RhSn2 (Fm-3m), (111) surface, 10.9 Å film | GGA-PBEsol | work function Φ 4.44 eV
monoclinic ZnSn2PbS4 (Cm, no. 8), neutral missing S atom (site 4 of 4), 32-atom cell | HSE | mean radial displacement of the defect's first coordination shell (positive outward) -0.362 Å | greatest distance moved by any host atom 0.819 Å
monoclinic Y6N5F (C2/m, no. 12), (0 1 0) slab, 15.5 Å film | HSE | density of states within about 0.2 eV of the Fermi energy 0.170 states/eV per atom
tetragonal Pd9Ta2Te (P4/mmm, no. 123) | r²SCAN | a 3.955 Å | c-axis length 12.23 Å
tetragonal Hg4CdTe5 (I-4m2, no. 119), (1 0 0) slab, 9.2 Å film | r²SCAN | average nearest-neighbor distance 2.781 Å | vertical distance between the film's topmost and bottommost nuclei 7.547 Å | closest atom–atom distance 2.768 Å
cubic CmPd3 (Pm-3m, no. 221) | v2-sregTM (remark: not the ground state) | total magnetic moment per atom 1.77 Bohr magnetons per atom
monoclinic ReMo4S8Se2 (Cm, no. 8), two-dimensional crystal, 2 layers | HSE06+D3(BJ) | work function Φ 4.07 eV
hexagonal HfSi2 (P6222, no. 180), (0001) slab, 11.3 Å film | DFT-LDA | work function Φ 3.54 eV [experiment: HfSi2 (Cmcm): work function 4.51 eV (298 K)]
orthorhombic AlGa2InAs4 (Pmm2, no. 25), neutral missing As atom (next to 2 Al and 2 In), 32-atom cell | r2SCAN+D3(BJ)-ATM | net μ_spin per cell 0.926 Bohr magnetons | largest atomic spin magnetic moment 0.109 Bohr magnetons
tetragonal SnInLa4Ge4 (P4/m, no. 83) | BEEF-vdW | formation energy from the elements -0.77 eV/atom
monoclinic BaSi2 (C2/m, no. 12), (0 1 0) slab, 6.3 Å film | GGA-PBEsol | density of states within about 0.2 eV of the Fermi energy 0.236 states/eV per atom
Ruddlesden-Popper SnBa2O4, Pd substituting for Sn, 1 in 5 | HSE (remark: doubtful: two programs disagree under PBEsol) | ΔE_sub 4.22 eV
rhombohedral Cu5Co3 (R-3m, no. 166) | r²SCAN | density of states within about 0.4 eV of the Fermi energy 0.511 states/eV per atom | spin polarization near the Fermi level -46.93 % | largest atomic spin magnetic moment 1.856 Bohr magnetons
orthorhombic Co3Ir5 (Cmmm, no. 65), neutral missing Co atom (next to 2 Co and 10 Ir), 32-atom cell | r2SCAN+rVV10 | density of states within about 0.4 eV of the Fermi energy 1.104 states/eV per atom | spin polarization near the Fermi level -14.48 % | net μ_spin per cell 27.73 Bohr magnetons | largest atomic spin magnetic moment 1.994 Bohr magnetons
monoclinic Al2Ge2O7 (P21/m, no. 11), Si substituting for Ge (site 1 of 2), 1 in 8 | MACE-MPA-0 (machine-learned potential) | ΔE_sub -3.14 eV
Zr2AuZn (P4/mmm), (110) surface, 8.7 Å film | GGA-PBEsol | work function Φ 3.92 eV
PtNi6Sn (P-6m2), neutral Ni vacancy (site 1 of 2), 24-atom cell | GGA-PBEsol | density of states within about 0.4 eV of the Fermi energy 1.432 states/eV per atom | spin polarization near the Fermi level -23.01 % | net μ_spin per cell 5.089 Bohr magnetons | largest atomic spin magnetic moment 0.333 Bohr magnetons
anatase HfO2, (1 1 0) slab, 4.2 Å film | PET-MAD-S 1.6 (machine-learned potential) | surface energy γ 2.12 J/m2
tetragonal Sn2AgGeAs4 (I-42m, no. 121), neutral antisite Ge on the Sn sublattice, 32-atom cell, from the pure elements | SevenNet-0 (machine-learned potential) | defect formation enthalpy ΔHf 0.09 eV
cubic CoRuMgSi (F-43m, no. 216), (1 1 0) slab, 12.3 Å film | r²SCAN | surface energy γ 1.91 J/m2
Nb4SnC2S (P-6m2), neutral Sn vacancy, 32-atom cell, from the pure elements | PET-OMAD-S (machine-learned potential) | defect formation enthalpy ΔHf 1.53 eV
tetragonal HfCo2Si2 (I4/mmm, no. 139), Ir substituting for Hf, 1 in 5 | HSE (remark: doubtful: it includes the strain energy of another functional's geometry) | ΔE_sub 3.63 eV
tetragonal TiSc4N4 (I4/m, no. 87) | OFR2 (remark: doubtful: it includes the strain energy of another functional's geometry) | formation energy from the elements -1.90 eV/atom
orthorhombic Ni3Cs2S4 (Fmmm, no. 69) | PBEsol+DMFT | largest persistent d-electron local moment in the paramagnet 0.016 Bohr magnetons | highest instantaneous on-site magnetic moment of the d electrons 0.955 Bohr magnetons